First-principles data

formula; space group; case; theory; volume [A^3/atom]
Nb₈Co₄SnSb₃; #8; biaxial ε∥ = -3.6%, (100) plane; HSE; 16.8
ZnPbSeTe; #156; -; SevenNet-l3i5 (machine-learned potential); 34.0